First-principles data

With r2SCAN molecular dynamics, we obtain for one impact of a neutral 4 eV Xe atom on bare (111) face of Pt (incident at 45° from the normal, on a line that passes 1.34 Å from Pt at the top and 1.03 Å from Pt at the top, slab at 0 K) (remark: one trajectory, not a mean) an E_kin of the remaining atoms at the final time step (484 fs) of 0.48 eV, a final potential energy gain after 484 fs of 0.88 eV and a cumulative energy removed by heat-bath damping at the end of the run (t = 484 fs) of 0.54 eV.

With r2SCAN molecular dynamics, we obtain for one impact of a neutral 5 eV Cl atom on pristine (1̄11) facet of m-HfO₂ (incident along the normal, aimed at a point 0.1 Å from the highest Hf atom, on a line that passes 1.69 Å from O at the top and 0.10 Å from Hf 0.9 Å below the top, slab at 0 K) (remark: one trajectory, not a mean) an E_kin of the remaining atoms at the final time step (184 fs) of 1.54 eV, a final potential energy gain after 184 fs of 2.07 eV and a cumulative energy removed by heat-bath damping at the end of the run (t = 184 fs) of 0.15 eV.

With r2SCAN molecular dynamics, we obtain for one impact of a neutral 35 eV Ar atom on Si(100)-(2×1) with F-saturated dimers (1 F on each dimer Si) (incident along the normal, aimed at a point 0.1 Å from the highest Si atom, on a line that passes 0.59 Å from F 1.5 Å above the top and 0.10 Å from Si at the top, slab at 0 K) (remark: one trajectory, not a mean) an E_kin of the remaining atoms at the final time step (378 fs) of 8.74 eV, a final potential energy gain after 378 fs of 12.95 eV and a cumulative energy removed by heat-bath damping at the end of the run (t = 378 fs) of 12.40 eV.

Calculations on one impact of a neutral 5 eV Ar atom on graphite(0001) (incident at 60° from the normal, on a line that passes 1.38 Å from C at the top and 1.31 Å from C at the top, slab at 0 K) with r2SCAN molecular dynamics (remark: the total energy wasn't well conserved; the error in the total energy is over a tenth of the energy lost; one trajectory, not a mean) yield an E_kin of the remaining atoms at the final time step (250 fs) of 1.06 eV, a final potential energy gain after 250 fs of 0.03 eV and a cumulative energy removed by heat-bath damping at the end of the run (t = 250 fs) of 0.37 eV.

With r2SCAN molecular dynamics, we obtain for one impact of a neutral 15 eV He atom on bare (100) face of W (incident along the normal, on a line that passes 0.53 Å from W at the top and 1.73 Å from W 1.5 Å below the top, slab at 0 K) (remark: the error in the total energy is over a tenth of the energy lost; one trajectory, not a mean) an E_kin of the remaining atoms at the final time step (96 fs) of 0.29 eV, a final potential energy gain after 96 fs of 0.57 eV and a cumulative energy removed by heat-bath damping at the end of the run (t = 96 fs) of 0.01 eV.